DFT results

crystal, symmetry, functional, net magnetization [μB/atom]
FeHf2Te2, "R3m, #160", r²SCAN+rVV10, 0.12